Task: estimate the MACE-MPA-0 (machine-learned potential) result for Hf2Nb2CN in P3m1.
Answer: Hill shear modulus 88.75 GPa, VRH-averaged elastic modulus E 231.7 GPa, elastic stiffness constant C11 365.2 GPa, elastic stiffness constant C12 131.0 GPa, elastic stiffness constant C13 117.5 GPa and elastic stiffness constant C33 325.9 GPa

Q: What does PBEsol give for Co2Pt3 in C2/m?
A: The lowest optical-branch frequency at the BZ center (negative for an imaginary mode) is 118.0 cm^-1.

Q: What does r2SCAN give for TlSe-type In0.5Ga0.5Te in I4/mcm, #140 (-2% biaxial strain in the (100) plane)?
A: The strain energy is 4.441 meV per atom and the half-trace of the in-plane stress tensor (compression negative) is -1.141 GPa.

Task: estimate the PBEsol result for Hf3 Nb1 O8 in Cmmm, #65 (-2% uniaxial strain along [001]).
Answer: strain energy 2.431 meV per atom and uniaxial normal stress (compression negative) -3.718 GPa

Q: What does evGW0@r2SCAN give for CS2 in Pbcn?
A: The computed direct gap E_g,dir is 6.402 eV.

Task: estimate the LDA result for Cr1 Mo2 N4 Zr1 in P3m1, #156.
Answer: magnetic moment per atom 0.16 μ_B/atom

Task: estimate the B1WC result for C1 F1 N1 in Imm2, #44 (at 1 GPa).
Answer: computed direct gap E_g,dir 7.677 eV

Task: estimate the vdW-DF-cx result for Fe3 Ni1 in R-3m, #166.
Answer: mean atomic volume 11.2 Å^3/atom

Task: estimate the PET-OMAD-S (machine-learned potential) result for Ag2 Ba2 Ga1 Pb1 Zn4 in C2, #5 (-1.6% uniaxial strain along [010]).
Answer: strain energy 0.730 meV per atom and uniaxial normal stress (compression negative) -0.651 GPa

Task: estimate the HSE06 result for Cl3 Na1 Sn1 in Cm, #8.
Answer: computed direct gap E_g,dir 4.178 eV

Task: estimate the PET-OMat-S (machine-learned potential) result for Sc8Si4TeSe3 in R-3m.
Answer: Hill shear modulus 40.54 GPa, VRH-averaged elastic modulus E 102.2 GPa, elastic stiffness constant C11 116.5 GPa, elastic stiffness constant C12 41.71 GPa, elastic stiffness constant C13 51.60 GPa and elastic stiffness constant C33 119.3 GPa

Q: What does PBEsol give for B3 In1 N2 P2 in Pm, #6?
A: The formation enthalpy is -0.20 eV per atom.

Task: estimate the HSE06@PBE result for anosovite-type Ta3N5 (+1.5% uniaxial strain along [100]).
Answer: computed bandgap energy 2.37 eV

Q: What does HSE06 give for Se4 W1 Zr1 in P2/m, #10 (remark: doubtful: it includes the strain energy of another functional's geometry)?
A: The formation enthalpy is -0.82 eV per atom.

Q: What does BEEF-vdW give for Mo in Fd-3m, #227?
A: The density of states N(E) averaged over approximately E_F ± 0.2 eV is 1.480 states/eV per atom.

Q: What does PBEsol give for Fe1 Ge2 Sc2 Zn4 in I4/mmm, #139 (spins alternating (110) planes)?
A: The magnetic moment per atom is 0.00 μ_B/atom.